Computed values

## SrDy2O4 [Pnma]
PBE0 results
remark: 4f moments left out
magnetic moment: 0.0 μB per atom

## Ge2SeS [P21/m]
r2SCAN+rVV10 results
volume: 22 Å³ per atom